Computed values

formula	symmetry	method	remark	result
ordered W0.5Mo0.5S2	P-3m1	vdW-DF-cx	-	cell volume per atom 17.7 Å3/atom
simple cubic Bi	Pm-3m	PBE+D3(BJ)	doubtful	average DOS within approximately ±0.4 eV of the Fermi level 0.638 states/eV per atom